Crystal; Symmetry; Functional; Net moment [μB/atom]
Ca3CdO4 (calcium cadmium oxide); C2/m; DFT-r2SCAN; 0.0